DFT results

Crystal; System; Method; Remark; Substitutional-solute segregation energy to the NiSi2 fracture surface from bulk NiSi2 (negative for favorable segregation) [eV]
As on a Si site at the Si-terminated NiSi2(111)/O-terminated α-quartz SiO2(0001) coincidence interface; one solute per 0.88 nm² of interface, lattice-matched at 7:4 surface cells with a 19.1° twist, mismatch strain of 2.4% and 2.4% taken up by SiO2; r²SCAN; "not checked against measurements; an idealized interface, with no sites tried inside the SiO2; the partner has distorted; the conductor would break within itself first; the bare oxygen-rich face may have a lower form"; -2.00